First-principles data

- the reaction MoH2Cp2* → MoH2(Cp)* + (Cp)* on Mo(321): RPBE//rev-vdW-DF2 (remark: an adsorbate's ring lies on the surface, and has nearly left its metal; the saddle has no imaginary mode on a rigid slab; it probably has a faster way to split; the top lies below the separated reactants or products) activation barrier from the adsorbed reactant -0.04 eV
- reaction Rh(cyclo[CH2CHCHCHCHCH])(EtCp)* → Rh(EtCp)* + cyclo[CH2CHCHCHCHCH]* on Rh(100): rev-vdW-DF2 (remark: this method missed its lab check; an adsorbate's ring lies on the surface, and has nearly left its metal; the barrier may be far too high, as the path may not begin at the reactant's lowest pose) activation barrier from the adsorbed reactant 0.83 eV